Computed values

monoclinic (P21/c) HfO2 with Ta on 6.25% of the cation sites and N on 3.12% of the anion sites, stress-free, one quasi-random Hf30Ta2O62N2 cell; LDA (remark: not checked against measurements); shortest lattice parameter of the pseudocubic cell: 5.043 Å; intermediate-length cell edge in the pseudocubic setting: 5.129 Å; long-axis lattice parameter of the pseudocubic cell: 5.219 Å
tetragonal (P42/nmc) Hf0.5Zr0.5O2:Gd with Gd at a cation-site fraction of 6.25% and compensating V_O at an O-site fraction of 1.56%, stress-free, Hf15Zr15Gd2O63 SQS supercell, one configuration; PBEsol (remark: not checked against measurements); shortest lattice parameter of the pseudocubic cell: 5.086 Å; intermediate-length cell edge in the pseudocubic setting: 5.094 Å; long-axis lattice parameter of the pseudocubic cell: 5.159 Å
Yb-doped antipolar orthorhombic Pbca HfO2 with 18.8% Yb on the cation sites and 4.69% charge-compensating O vacancies on the O sites, stress-free, Hf26Yb6O61 SQS supercell, one configuration; PBEsol (remark: not checked against measurements; the antipolar phase is strongly distorted); shortest lattice parameter of the pseudocubic cell: 5.063 Å; intermediate-length cell edge in the pseudocubic setting: 5.107 Å; long-axis lattice parameter of the pseudocubic cell: 5.191 Å
tetragonal (P42/nmc) Hf0.5Zr0.5O2 with Gd on 6.25% of the cation sites, Ga on 6.25% of the cation sites and compensating vacancies on 3.12% of the O sites, stress-free, one quasi-random Hf14Zr14Gd2Ga2O62 cell; r2SCAN+rVV10 (remark: not checked against measurements); shortest lattice parameter of the pseudocubic cell: 5.079 Å; intermediate-length cell edge in the pseudocubic setting: 5.117 Å; long-axis lattice parameter of the pseudocubic cell: 5.120 Å
antipolar Pbca-ZrO2 with 9.38% of the host cations replaced by germanium, stress-free, Zr29Ge3O64 SQS supercell, one configuration; LDA (remark: not checked against measurements); shortest lattice parameter of the pseudocubic cell: 4.965 Å; intermediate-length cell edge in the pseudocubic setting: 5.020 Å; long-axis lattice parameter of the pseudocubic cell: 5.178 Å
tetragonal (P42/nmc) ZrO2:Er with Er at a cation-site fraction of 18.8% and compensating V_O at an O-site fraction of 4.69%, stress-free, Zr26Er6O61 SQS supercell, one configuration; r2SCAN+rVV10 (remark: not checked against measurements; nearer to cubic than to tetragonal); shortest lattice parameter of the pseudocubic cell: 5.135 Å; intermediate-length cell edge in the pseudocubic setting: 5.137 Å; long-axis lattice parameter of the pseudocubic cell: 5.142 Å
monoclinic (P21/c) HfO2 with N on 3.12% of the anion sites and F on 3.12% of the anion sites, stress-free, Hf32O60N2F2 cell; LDA (remark: not checked against measurements); shortest lattice parameter of the pseudocubic cell: 5.065 Å; intermediate-length cell edge in the pseudocubic setting: 5.137 Å; long-axis lattice parameter of the pseudocubic cell: 5.229 Å
tetragonal (P42/nmc) HfO2 with Y on 6.25% of the cation sites and Ta on 6.25% of the cation sites, clamped to the polar phase's (001) plane at -2% biaxial strain, in its own lowest orientation, one quasi-random Hf28Y2Ta2O64 cell; PBEsol (remark: not checked against measurements; the tetragonal cell is distorted, and is tetragonal only on average); shortest lattice parameter of the pseudocubic cell: 4.929 Å; intermediate-length cell edge in the pseudocubic setting: 5.130 Å; long-axis lattice parameter of the pseudocubic cell: 5.256 Å
tetragonal P42/nmc ZrO2, polar-phase (011) in-plane lattice, ε∥ = -1%, this phase in its lowest-energy epitaxial orientation; r2SCAN+rVV10 (remark: not checked against measurements); shortest lattice parameter of the pseudocubic cell: 5.069 Å; intermediate-length cell edge in the pseudocubic setting: 5.069 Å; long-axis lattice parameter of the pseudocubic cell: 5.218 Å
Hf0.5Zr0.5O2:Ca (Pca2₁, 3.12% cation-site substitution, 1.56% of O sites vacant for charge balance), in-plane cell vectors of the polar phase's (111) plane scaled by -3% biaxial strain, own orientation of lowest energy, one special quasi-random Zr16Hf15CaO63 cell; PBEsol (remark: not checked against measurements); shortest lattice parameter of the pseudocubic cell: 5.006 Å; intermediate-length cell edge in the pseudocubic setting: 5.027 Å; long-axis lattice parameter of the pseudocubic cell: 5.177 Å
tin-doped o-HfO2 (Pbcn), dopant content 3.12% of cation sites, stress-free, Hf31SnO64 SQS supercell, one configuration; LDA (remark: not checked against measurements); shortest lattice parameter of the pseudocubic cell: 4.880 Å; intermediate-length cell edge in the pseudocubic setting: 5.148 Å; long-axis lattice parameter of the pseudocubic cell: 5.646 Å
P21/c HfO2 with 18.8% of the cations replaced by Si, stress-free, Hf26Si6O64 SQS supercell, one configuration; PBEsol (remark: not checked against measurements; the monoclinic phase is strongly distorted); shortest lattice parameter of the pseudocubic cell: 5.018 Å; intermediate-length cell edge in the pseudocubic setting: 5.036 Å; long-axis lattice parameter of the pseudocubic cell: 5.290 Å